Calculated properties

With r2SCAN+rVV10, we obtain for K2CaEuSb2 (P-4m2) a calculated band gap of 0.39 eV.
With HSE06 hybrid DFT, we obtain for ordered Y3PSe1.5S0.5 (C2/m) a calculated band gap of 0.00 eV.